crystal & symmetry & case & functional & result & observed \\
\hline
monoclinic FeNiAs & No. 6 & - & r²SCAN & density 8.16 g/cm³; energy above competing phases 73 meV/atom; states at Fermi level 0.29 per eV per atom & - \\
triclinic Ba$_7$Sr$_6$Hg(O$_2$)$_{14}$ & No. 2 & - & r²SCAN & density 5.35 g/cm³ & - \\
orthorhombic BaV$_4$C$_4$ & No. 63 & - & r²SCAN & density 4.85 g/cm³; energy above competing phases 125 meV/atom; cohesive energy 6.12 eV/atom; states at Fermi level 0.57 per eV per atom & - \\
β-ZnP2 & P21/c & no spin & r²SCAN & density 3.60 g/cm³; cohesive energy 3.08 eV/atom & ZnP2 (β, monoclinic, P21/c): density = 3.55 g/cm³ \\
Ag2In2HfTiS8 & P2221 & - & r2SCAN+rVV10 & density 5.11 g/cm³; energy above competing phases 14 meV/atom; cohesive energy 4.42 eV/atom & - \\
trigonal Sc$_2$Zr$_3$N$_4$ & No. 164 & - & r²SCAN & density 5.89 g/cm³; energy above competing phases 36 meV/atom; cohesive energy 6.77 eV/atom; states at Fermi level 0.22 per eV per atom & - \\
CaMo3S4 & P-1 & - & r2SCAN+rVV10 & density 5.00 g/cm³; energy above competing phases 16 meV/atom; cohesive energy 5.24 eV/atom & - \\
tetragonal La$_2$TiWO$_7$Cl$_2$ & No. 84 & - & r²SCAN & density 5.37 g/cm³; energy above competing phases 126 meV/atom; cohesive energy 6.34 eV/atom & - \\